DFT results

tetragonal InYSn2 [P4/mmm, no. 123] by HSE (remark: doubtful) → mean Fermi velocity 7.203 10⁵ m/s
tetragonal Ti2Rh [I4/mmm, no. 139], -2.4% biaxial strain parallel to (001) by HISS → mean Fermi velocity 5.704 10⁵ m/s, energy relative to the unstrained cell 18.66 meV/atom, mean in-plane stress, positive in tension -8.691 GPa
BaCaIrGa [R3m] by WC (remark: doubtful) → mean Fermi velocity 2.226 10⁵ m/s
tetragonal Al2ScSn [P4/mmm, no. 123], cell parameters taken from Mg2ScSn by GGA-PBEsol (remark: doubtful) → mean Fermi velocity 5.591 10⁵ m/s
Pd [R-3m] by optPBE-vdW (remark: doubtful) → mean Fermi velocity 2.153 10⁵ m/s
cubic InYAuAg [F-43m, no. 216] by GGA-PBEsol (remark: doubtful) → mean Fermi velocity 7.631 10⁵ m/s
orthorhombic NbCu [Cmcm, no. 63] by LDA (remark: doubtful) → mean Fermi velocity 4.108 10⁵ m/s
Zr3Te [Pm-3m], on the lattice of Ti3Te by optB88-vdW (remark: doubtful) → mean Fermi velocity 3.910 10⁵ m/s
SrMg2La [P4/mmm] by HSEsol (remark: doubtful) → mean Fermi velocity 3.358 10⁵ m/s
tetragonal Zr2AgAl [P4/mmm, no. 123], +0.5% uniaxial deformation along [110] by LDA → mean Fermi velocity 3.493 10⁵ m/s
orthorhombic lutetium monosilicide [Cmcm, no. 63], cell parameters taken from HfSi by GGA-PBEsol (remark: doubtful) → mean Fermi velocity 4.100 10⁵ m/s
NbGa [Cmcm] by GGA-PBEsol → mean Fermi velocity 4.495 10⁵ m/s
orthorhombic InGaSb2 [Pmm2, no. 25] by HSE (remark: doubtful) → mean Fermi velocity 12.88 10⁵ m/s
CsCl-type iron monosilicide by LDA (remark: doubtful) → mean Fermi velocity 1.751 10⁵ m/s
orthorhombic LiCu3 [Pmm2, no. 25], cell parameters taken from PdCu3 by AM05 (remark: doubtful) → mean Fermi velocity 8.377 10⁵ m/s
Se [C2/m], at 4 GPa by rVV10 (remark: doubtful) → mean Fermi velocity 6.017 10⁵ m/s
Ti [P6/mmm] by HSE → mean Fermi velocity 2.190 10⁵ m/s
tetragonal CaZrCu2 [P4/mmm, no. 123] by HSE (remark: doubtful) → mean Fermi velocity 3.411 10⁵ m/s
cubic Cu3Cd [Pm-3m, no. 221] by r²SCAN (remark: doubtful) → mean Fermi velocity 11.62 10⁵ m/s
Mn2AlGe [I4mm] by HSEsol → mean Fermi velocity 3.698 10⁵ m/s
orthorhombic AuSnSb2 [Cmmm, no. 65], under an applied pressure of 2 GPa by HSE → mean Fermi velocity 10.05 10⁵ m/s
rhombohedral SrMgIrGa [R3m, no. 160], cell parameters taken from SrMgNiGa by r²SCAN (remark: doubtful) → mean Fermi velocity 4.752 10⁵ m/s
tetragonal Y2PdAg [P4/mmm, no. 123], +2% biaxial strain parallel to (110) by r2SCAN+SOC (remark: doubtful) → mean Fermi velocity 5.136 10⁵ m/s, energy relative to the unstrained cell 6.043 meV/atom
BaCa2Mg [Fm-3m] by GGA-PBEsol (remark: doubtful) → mean Fermi velocity 3.292 10⁵ m/s